First-principles data

Compound & Symmetry & Case & Functional & Remark & Result & experimental value \\
\hline
hcp silicon & - & - & LAK & - & DOS within ~0.4 eV of E_F 0.378 states/eV per atom & - \\
cuprostibite (dicopper antimonide) & - & (001) in-plane biaxial strain of +1.5%, no out-of-plane cell relaxation & PBE+rVV10L & - & calculated VBM–CBM gap 0.00 eV & unstrained Cu2Sb (P4/nmm): band gap 0 eV (a metal, no gap) \\
CdSeMoO6 & - & sheet, -3% biaxial strain in its plane & r²SCAN & - & m_e* 1.51 m_e & - \\
Ni₂ReSn & Fm-3m & - & r²SCAN & - & DOS within ~0.2 eV of E_F 0.647 states/eV per atom; mean carrier speed at the Fermi energy 3.472 10⁵ m/s; DOS spin polarization near E_F 8.50 %; maximum spin magnetic moment on a single atom 1.486 μB & - \\
HfSe₂ (hafnium diselenide) & P-3m1 & lattice parameters set to HfS₂ values & vdW-DF2 & - & calculated VBM–CBM gap 0.30 eV & HfSe2 (P-3m1): band gap 1.13 eV (n-type) \\
ordered SnS₀.₅Se₀.₅ & - & ultrathin sheet, lattice parameters set to Ge₂SSe values & PBE & - & CBM depth below vacuum 3.35 eV & - \\
ordered Cd₀.₈Hg₀.₂Te & Imm2 & - & MACE-MPA-0 (machine-learned potential) & - & G_VRH 12.32 GPa; Young's modulus (Voigt–Reuss–Hill average) 32.94 GPa; isotropic Poisson ratio (VRH) 0.337; longitudinal sound velocity v_l (polycrystalline) 2.938 km/s; v_t (polycrystal) 1.457 km/s; Debye temperature derived from elastic moduli 146.3 K & - \\
CdHgS₄Zn₂ & P3m1 & - & PBEsol & - & cell length a 3.939 Å; lattice parameter c 13.12 Å; ρ 5.387 g/cc; average distance from each atom to its closest neighbor 2.392 Å & - \\
TiHfCN & P4/mmm & +2% biaxial strain in the (001) plane & PET-OMat-S (machine-learned potential) & without LO-TO splitting & maximum zone-center phonon frequency (no LO-TO splitting) 586 cm-1 & - \\
Ti3VO8 & P-4m2 & - & PBE & - & cell length a 3.787 Å; lattice parameter c 9.631 Å; ρ 3.877 g/cc; average distance from each atom to its closest neighbor 1.938 Å; shortest bond length from O to its first coordination sphere 1.926 Å; longest O–neighbour distance in the first coordination sphere 2.026 Å & - \\
AlO₆Pb₂V & P4/mmm & pressurized to 4 GPa & PET-OMat-S (machine-learned potential) & - & V/N 11.4 Å³ per atom & - \\
Ge2TeS & P4/mmm & - & PET-OMAD-S (machine-learned potential) & - & V/N 22.7 Å³ per atom & - \\